First-principles data

With LAK on r²SCAN geometries, we obtain for an O atom (bonded to 2 In and 1 Ga; 3.55 Å from the defect) at an O vacancy with one H 4.0 Å away (charge -1; as H on metal; the missing O was bonded to 2 In and 2 Zn; the metals nearest to the vacant site are Ga at 1.6 Å, In at 1.6 Å, Zn at 2.1 Å, Ga at 3.2 Å and Zn at 3.4 Å) in amorphous In-Ga-Zn oxide (In:Ga:Zn = 3:1:1) (remark: such values missed their lab check; a learned potential made the glass; it may ionize in a larger cell; metals trap two of the electrons, and in HSE06 such forms are almost never as stable as charge +1) a ¹⁷O quadrupole coupling constant (C_Q) of 4.98 MHz.
Calculations on an O atom (bonded to 3 In and 1 Zn; 3.32 Å from the defect) at interstitial H (charge -1; as H on metal; nearest metals Zn at 1.6 Å, Zn at 1.8 Å, Zn at 3.0 Å, Zn at 3.6 Å and Ga at 3.7 Å) in a-InGaZnO (In:Ga:Zn = 3:1:2) with HSE06 on r²SCAN geometries (remark: such values missed their lab check; a learned potential made the glass; usually not the lowest form at this charge; includes a lasting rearrangement of the glass) yield a ¹⁷O quadrupole coupling constant (C_Q) of 2.57 MHz.
With LAK on r²SCAN geometries, we obtain for an O atom (bonded to 2 Ga and 1 Zn; 3.90 Å from the defect) at interstitial H (charge -1; as a hydroxyl; nearest metals Ga at 2.3 Å, Zn at 2.4 Å, Ga at 2.6 Å, Ga at 3.1 Å and Zn at 3.2 Å) in amorphous Ga-Zn oxide (Ga:Zn = 5:1) (remark: such values missed their lab check; a learned potential made the glass; metals trap two of the electrons) a ¹⁷O quadrupole coupling constant (C_Q) of 5.02 MHz.
With LAK on r²SCAN geometries, we obtain for an O atom (bonded to 3 Ga; 2.94 Å from the defect) at interstitial H (charge +1; as a hydroxyl; nearest metals Ga at 2.4 Å, Ga at 2.4 Å, Zn at 2.4 Å, Ga at 2.8 Å and Zn at 3.1 Å) in a-InGaZnO (In:Ga:Zn = 1:4:1) (remark: such values missed their lab check; a learned potential made the glass) a ¹⁷O quadrupole coupling constant (C_Q) of 4.41 MHz.
With HSE06 on r²SCAN geometries, we obtain for an O atom (bonded to 1 In and 2 Zn at 1.91 to 2.02 Å) in a-In-Zn-O (cation ratio In:Zn = 1:5) (quenched structure 6, no defects) (remark: such values missed their lab check; a learned potential made the glass) a ¹⁷O quadrupole coupling constant (C_Q) of 4.80 MHz.
Calculations on an O atom (bonded to 1 Ga and 3 Zn; to 1 Ga and 2 Zn without the defect; 3.70 Å from the defect) at an O vacancy holding one H (charge +1; as H on metal; the missing O was bonded to 1 Ga and 3 Zn; nearest metals Ga at 1.7 Å, Zn at 2.0 Å, Zn at 2.3 Å, Zn at 2.4 Å and Zn at 3.4 Å) in a-Ga-Zn-O (cation ratio Ga:Zn = 1:5) with LAK on r²SCAN geometries (remark: such values missed their lab check; a learned potential made the glass) yield a ¹⁷O quadrupole coupling constant (C_Q) of -1.32 MHz.
With DFT-r2SCAN, we obtain for an O atom (bonded to 1 In and 2 Ga; to 2 In and 2 Ga without the defect; 3.83 Å from the defect) at interstitial H (charge +1; as a hydroxyl; nearest metals Zn at 2.5 Å, Ga at 2.6 Å, In at 2.6 Å, In at 2.7 Å and In at 2.7 Å) in amorphous In-Ga-Zn oxide (In:Ga:Zn = 2:3:1) (remark: such values missed their lab check; a learned potential made the glass) a ¹⁷O quadrupole coupling constant (C_Q) of 4.80 MHz and a quadrupolar asymmetry of 0.54.
With HSE06 on r²SCAN geometries, we obtain for an O atom (bonded to 2 Ga and 1 Zn at 1.86 to 1.87 Å) in amorphous Ga-Zn oxide (Ga:Zn = 1:1) (defect-free, quenched sample 6) (remark: such values missed their lab check; a learned potential made the glass) a ¹⁷O quadrupole coupling constant (C_Q) of 5.42 MHz.
Calculations on an O atom (bonded to 3 In at 2.08 to 2.27 Å) in a-InGaZnO (In:Ga:Zn = 3:2:1) (quenched structure 7, no defects) with DFT-r2SCAN (remark: such values missed their lab check; a learned potential made the glass) yield a ¹⁷O quadrupole coupling constant (C_Q) of 4.12 MHz and a quadrupolar asymmetry of 0.52.
With HSE06 on r²SCAN geometries, we obtain for an O atom (bonded to 3 In and 1 Zn at 2.07 to 2.30 Å) in amorphous In-Zn oxide (In:Zn = 1:1) (defect-free, quenched sample 5) (remark: such values missed their lab check; a learned potential made the glass) a ¹⁷O quadrupole coupling constant (C_Q) of 3.71 MHz.
Calculations on an O atom (bonded to 4 In at 2.19 to 2.29 Å) in a-In-Zn-O (cation ratio In:Zn = 2:1) (quenched structure 7, no defects) with HSE06 on r²SCAN geometries (remark: such values missed their lab check; a learned potential made the glass) yield a ¹⁷O quadrupole coupling constant (C_Q) of -2.12 MHz.
Calculations on an O atom (bonded to 1 In and 3 Zn; 2.96 Å from the defect) at an O vacancy with one H 3.5 Å away (charge -1; as H on metal; the missing O was bonded to 1 In and 3 Zn; the metals nearest to the vacant site are Zn at 1.5 Å, Zn at 2.0 Å, Zn at 2.1 Å, In at 2.1 Å and In at 3.5 Å) in a-In-Zn-O (cation ratio In:Zn = 1:3) with HSE06 on r²SCAN geometries (remark: such values missed their lab check; a learned potential made the glass; it may ionize in a larger cell; metals trap two of the electrons, and in HSE06 such forms are almost never as stable as charge +1) yield a ¹⁷O quadrupole coupling constant (C_Q) of -2.71 MHz.
Calculations on an O atom (bonded to 3 In; 3.46 Å from the defect) at an O vacancy (charge 0; the missing O was bonded to 3 Ga; nearest metals Ga at 1.5 Å, In at 2.2 Å, Ga at 2.8 Å, Ga at 2.9 Å and Ga at 3.4 Å) in a-In-Ga-O (cation ratio In:Ga = 1:2) with HSE06 on r²SCAN geometries (remark: such values missed their lab check; a learned potential made the glass) yield a ¹⁷O quadrupole coupling constant (C_Q) of 5.78 MHz.
With HSE06 on r²SCAN geometries, we obtain for an O atom (bonded to 4 In; 3.78 Å from the defect) at interstitial H (charge -1; as a hydroxyl; nearest metals In at 2.5 Å, In at 2.6 Å, In at 2.7 Å, In at 2.8 Å and In at 2.9 Å) in non-crystalline In₂O₃ (remark: such values missed their lab check; a learned potential made the glass; it may ionize in a larger cell; metals trap two of the electrons, and in HSE06 such forms are almost never as stable as charge +1; includes a lasting rearrangement of the glass) a ¹⁷O quadrupole coupling constant (C_Q) of 3.59 MHz.
Calculations on an O atom (bonded to 3 Ga; 3.72 Å from the defect) at an O vacancy holding one H (charge +1; as H on metal; the missing O was bonded to 2 Ga and 2 Zn; nearest metals Ga at 1.7 Å, Ga at 2.2 Å, Zn at 2.5 Å, Zn at 2.5 Å and Zn at 2.9 Å) in a-Ga-Zn-O (cation ratio Ga:Zn = 2:1) with LAK on r²SCAN geometries (remark: such values missed their lab check; a learned potential made the glass) yield a ¹⁷O quadrupole coupling constant (C_Q) of 5.22 MHz.
With LAK on r²SCAN geometries, we obtain for an O atom (bonded to 1 Ga and 2 Zn; 2.73 Å from the defect) at an O vacancy with one H 2.2 Å away (charge -1; as H on metal; the missing O was bonded to 2 In and 1 Zn; the metals nearest to the vacant site are Zn at 1.7 Å, In at 2.0 Å, In at 2.4 Å, Zn at 2.9 Å and Ga at 3.5 Å) in a-InGaZnO (In:Ga:Zn = 2:1:2) (remark: such values missed their lab check; a learned potential made the glass; metals trap two of the electrons, and in HSE06 such forms are almost never as stable as charge +1) a ¹⁷O quadrupole coupling constant (C_Q) of 3.48 MHz.
Calculations on an O atom (bonded to 1 In, 1 Ga and 1 Zn; to 1 In, 1 Ga and 2 Zn without the defect; 2.04 Å from the defect) at interstitial H (charge -1; as a hydroxyl; nearest metals Zn at 2.3 Å, In at 2.5 Å, Ga at 2.8 Å, In at 3.0 Å and Zn at 3.2 Å) in a-InGaZnO (In:Ga:Zn = 5:1:6) with LAK on r²SCAN geometries (remark: such values missed their lab check; a learned potential made the glass; it may ionize in a larger cell; metals trap two of the electrons, and in HSE06 such forms are almost never as stable as charge +1; includes a lasting rearrangement of the glass) yield a ¹⁷O quadrupole coupling constant (C_Q) of 4.28 MHz.
With DFT-r2SCAN, we obtain for an O atom (bonded to 2 Ga and 1 Zn; 2.84 Å from the defect) at an O vacancy (charge +2; the missing O was bonded to 1 Ga and 3 Zn; nearest metals Zn at 2.2 Å, Ga at 2.3 Å, Zn at 2.5 Å, Zn at 2.6 Å and Ga at 3.1 Å) in a-InGaZnO (In:Ga:Zn = 1:3:6) (remark: such values missed their lab check; a learned potential made the glass; includes a lasting rearrangement of the glass) a ¹⁷O quadrupole coupling constant (C_Q) of 4.21 MHz and a quadrupolar asymmetry of 0.15.
With HSE06 on r²SCAN geometries, we obtain for an O atom (bonded to 2 In and 2 Ga; 3.32 Å from the defect) at an O vacancy (charge +2; the missing O was bonded to 2 In and 1 Ga; nearest metals Ga at 2.6 Å, In at 2.6 Å, In at 2.8 Å, In at 3.2 Å and In at 3.4 Å) in a-In-Ga-O (cation ratio In:Ga = 2:1) (remark: such values missed their lab check; a learned potential made the glass; includes a lasting rearrangement of the glass) a ¹⁷O quadrupole coupling constant (C_Q) of -2.26 MHz.
With LAK on r²SCAN geometries, we obtain for an O atom (bonded to 3 In; 3.08 Å from the defect) at an O vacancy with one H 3.7 Å away (charge -1; as H on metal; the missing O was bonded to 4 In; the metals nearest to the vacant site are Ga at 1.7 Å, In at 1.7 Å, In at 1.8 Å, In at 3.2 Å and Zn at 3.6 Å) in a-InGaZnO (In:Ga:Zn = 4:1:1) (remark: such values missed their lab check; a learned potential made the glass; it may ionize in a larger cell; metals trap two of the electrons, and in HSE06 such forms are almost never as stable as charge +1) a ¹⁷O quadrupole coupling constant (C_Q) of 3.93 MHz.
With HSE06 on r²SCAN geometries, we obtain for an O atom (bonded to 2 In, 1 Ga and 1 Zn; 3.04 Å from the defect) at interstitial H (charge -1; as H on metal; nearest metals In at 1.8 Å, Zn at 2.7 Å, In at 2.9 Å, In at 3.3 Å and Ga at 3.3 Å) in amorphous In-Ga-Zn oxide (In:Ga:Zn = 10:1:1) (remark: such values missed their lab check; a learned potential made the glass; the structure isn't a minimum in HSE06; usually not the lowest form at this charge) a ¹⁷O quadrupole coupling constant (C_Q) of 1.61 MHz.
With DFT-r2SCAN, we obtain for an O atom (bonded to 1 Ga and 2 Zn; 3.57 Å from the defect) at an O vacancy (charge +2; the missing O was bonded to 4 Zn; nearest metals Zn at 1.9 Å, Zn at 2.0 Å, Zn at 2.2 Å, Zn at 2.5 Å and Zn at 3.4 Å) in a-InGaZnO (In:Ga:Zn = 1:1:4) (remark: such values missed their lab check; a learned potential made the glass; includes a lasting rearrangement of the glass) a ¹⁷O quadrupole coupling constant (C_Q) of -3.05 MHz and a quadrupolar asymmetry of 0.84.
With DFT-r2SCAN, we obtain for an O atom (bonded to 4 In; 3.23 Å from the defect) at an O vacancy (charge +2; the missing O was bonded to 3 In; nearest metals In at 2.3 Å, In at 2.5 Å, In at 3.0 Å, In at 3.6 Å and In at 3.7 Å) in a-In-Zn-O (cation ratio In:Zn = 5:1) (remark: such values missed their lab check; a learned potential made the glass; includes a lasting rearrangement of the glass) a ¹⁷O quadrupole coupling constant (C_Q) of 1.83 MHz and a quadrupolar asymmetry of 0.74.
With HSE06 on r²SCAN geometries, we obtain for an O atom (bonded to 2 In and 2 Zn at 1.95 to 2.19 Å) in a-In-Zn-O (cation ratio In:Zn = 1:2) (quenched structure 4, no defects) (remark: such values missed their lab check; a learned potential made the glass) a ¹⁷O quadrupole coupling constant (C_Q) of 5.18 MHz.